Calculated properties

B1 PuSb, +1.5% (001) biaxial strain / PBEsol+SOC / density of states within about 0.2 eV of the Fermi energy 3.518 states/eV per atom / maximum local spin moment 4.644 μ_B / maximum absolute site-resolved orbital moment m_orb 3.020 μ_B [experiment: unstrained PuSb (Fm-3m): ordered moment = 0.63 μB (for Pu)]
orthorhombic Sn₄Co (Ccce) / r²SCAN / density of states within about 0.2 eV of the Fermi energy 0.373 states/eV per atom
tetragonal Ru₃AgNi₂Pt₂ (I4mm) / r²SCAN / density of states within about 0.2 eV of the Fermi energy 1.489 states/eV per atom
monoclinic TiZrTe₄ (P2/m), uniaxially strained by +2% along [001] / r2SCAN+D3(BJ) / density of states within about 0.2 eV of the Fermi energy 0.306 states/eV per atom / elastic strain energy 2.687 meV atom⁻¹ / σ (uniaxial, tension positive) 1.510 GPa
monoclinic Zr₂HfS₂Te₄ (Cm) / SG4 / density of states within about 0.2 eV of the Fermi energy 0.234 states/eV per atom
tetragonal ZnCuCaGe₂ (I-4m2) / r²SCAN / density of states within about 0.2 eV of the Fermi energy 0.184 states/eV per atom / isotropic shear modulus μ (Hill approximation) 49.11 GPa / E_VRH 121.9 GPa / single-crystal elastic constant C11 156.7 GPa / single-crystal elastic constant C12 28.07 GPa / single-crystal elastic constant C13 43.10 GPa
orthorhombic Ga₂Al₂CoFe₂ (Fmmm) / AM05 / density of states within about 0.2 eV of the Fermi energy 0.433 states/eV per atom
Ta4Ti3 (P6/mmm) / vdW-DF-cx / density of states within about 0.2 eV of the Fermi energy 1.707 states/eV per atom